{"formula": "magnesia", "case": "Co on the Mg site, charge +2, spin 1/2, about D3d symmetry, nucleus: Co with 6 O at 1.92 Å, part of the defect and with the most spin", "xc": "DFT-HSE06", "remark": "not checked against measurements", "⁵⁹Co NQCC [MHz]": 149, "asymmetry of the EFG tensor": 0.00}